Computed values

Task: estimate the HISS+SOC result for Pb$_{4}$S$_{4}$SeSn (Imm2) (remark: doubtful: the gap is so narrow that the bands may be inverted).
Answer: CBM effective mass 0.08 mₑ